According to r2SCAN ΔSCF, an O atom (neighbours In at 2.08 Å (which has 5 O), In at 2.11 Å (5 O), In at 2.18 Å (6 O); 2.24 Å from the defect) at an O vacancy (charge +2; the missing O was bonded to 3 In; nearest metals In at 2.2 Å, In at 2.3 Å, In at 2.5 Å, In at 3.4 Å and In at 3.4 Å) in amorphous In-Ga oxide (In:Ga = 2:1) (remark: not checked against measurements; a learned potential made the glass; without the cell's charged background, about 0.2 eV higher per unit of positive charge) has a core-electron binding energy shift ΔCEBE of O 1s from the O mean in the defect-free film of 0.49 eV.
At the r2SCAN ΔSCF level, the V_O–Ba_Hf center in monoclinic HfO2 (space group P2_1/c) (charge -2, on the O site with 3 Hf at 2.04 to 2.14 Å, atom: O with 2 Hf at 1.94 to 2.04 Å and 1 Ba at 2.39 Å, 2.4 Å from the defect) (remark: such values missed their lab check) shows an O 1s BE shift referenced to the same crystallographic site in the pristine host of -1.11 eV, an O 1s core-level binding energy shift relative to the average over O sites in the perfect crystal of -1.36 eV, an O 1s BE shift due to initial-state effects, relative to the same lattice site in the pristine bulk of -1.08 eV and a ΔE_B(O 1s) due to final-state effects (vs. the same site in the pristine host) of -0.03 eV.
According to r2SCAN ΔSCF on r2SCAN+rVV10 geometries, an O atom (in C5H6F3O2; bonded to H and C; donating an H bond to O) of reacted trifluoroacetylacetone (enol) (turned into C5H6F3O2 (with H from the slab, on Si)) on Si(100)-(2×1), with one H on each dimer atom (coverage 0.85 per nm²) (remark: not checked against measurements; other products may be lower) has a core-level O 1s binding-energy shift (relative to O bonded to H and C in gaseous Htfac) of -1.95 eV, an initial-state part of the O 1s shift (relative to O bonded to H and C in gaseous Htfac) of -0.89 eV and a final-state (screening) part of the O 1s shift (relative to O bonded to H and C in gaseous Htfac) of -1.06 eV.
According to HSE06 ΔSCF on r2SCAN+rVV10 geometries, an O atom (in CO; bonded to C; accepting an H bond from N) of reacted CO (turned into CH2NO (with NH2 from the slab, on Ga)) on (10-10)-oriented GaN whose outermost Ga atoms each carry one NH2 and whose outermost N atoms each carry one H (surface coverage 1.01 nm⁻²) (remark: not checked against measurements; other products may be lower) has an O 1s binding energy minus that of O bonded to C in gaseous CO of -7.25 eV.
At the r2SCAN ΔSCF on HSE06 geometries level, an O atom (bonded to 3 Zn at 1.91 to 2.21 Å and 1 In at 2.17 Å; 3.7 Å from the defect's centre; 2.8 Å into the amorphous InGaZn4O7 from the interface) at an O vacancy with added 2 H (charge +2; 1.4 Å into the amorphous InGaZn4O7 from the interface) in a stack of amorphous HfO2 on amorphous InGaZn4O7 (remark: atoms' shifts narrowly missed their lab check; one small model of the interface; includes a wider rearrangement of the stack; atoms move off their sites) shows an O 1s binding energy shift relative to the average inside the defect-free amorphous InGaZn4O7 of -0.36 eV.
According to HSE06 ΔSCF, an O atom (bonded to 1 Si at 1.59 Å and 1 Ga at 1.79 Å with an angle of 129°; 3.7 Å from the defect's centre; 0.9 Å into the amorphous SiO2 from the interface at the Ga face (0001) of GaN) at an N vacancy with added F (charge 0; 0.2 Å into the GaN from the interface at the Ga face (0001) of GaN) in a stack of GaN with SiO2 films on its polar faces (remark: atoms' shifts narrowly missed their lab check; one small model of the interface) has an O 1s CLS vs. the same atom with the defect absent of -0.79 eV.
At the r2SCAN ΔSCF on HSE06 geometries level, an O atom (bonded to 2 Zr at 2.06 to 2.22 Å and 2 Hf at 2.11 to 2.38 Å; 2.7 Å from the defect's centre; 2.9 Å into the orthorhombic Hf0.5Zr0.5O2 from the interface) at an O vacancy (charge +2; 4.5 Å into the orthorhombic Hf0.5Zr0.5O2 from the interface) in a stack of o-Hf0.5Zr0.5O2(100) on a-SiO2 (remark: atoms' shifts narrowly missed their lab check; one small model of the interface; the alloy is an ordered stand-in) shows an O 1s core-level binding-energy shift relative to the mean line inside the defect-free orthorhombic Hf0.5Zr0.5O2 of 0.66 eV.
At the PBEsol ΔSCF on HSE06 geometries level, an O atom (bonded to 2 Si at 1.61 to 1.63 Å with an angle of 159°; 2.3 Å from the defect's centre; 0.1 Å into the Si0.75Ge0.25 from the Si0.75Ge0.25/SiO2 interface at the channel's lower face) at a Si dangling bond (backed by two Ge and one O) with added S (charge 0; spin moment 1 μB; 0.8 Å into the amorphous SiO2 from the Si0.75Ge0.25/SiO2 interface at the channel's lower face) in a stack of HfO2/SiO2 dielectric stack on the (001) surface of Si0.75Ge0.25 constrained in plane to the Si lattice constant (remark: atoms' shifts narrowly missed their lab check; one small model of the interface; the alloy is an ordered stand-in; the mean of any spin-split line) shows an O 1s CLS vs. the same atom with the defect absent of -0.56 eV.